First-principles data

- Cd4ZnSe5 in I-4, temperature: 900, bands: hse06, carriers: electrons, doping: 19: strained cells' stresses (r2SCAN+rVV10) longitudinal elastic constant supplied to AMSET 79 GPa
- Ag$_{2}$TeS$_{3}$ in No. 9: strained cells' stresses (r2SCAN+rVV10) longitudinal elastic constant supplied to AMSET 47 GPa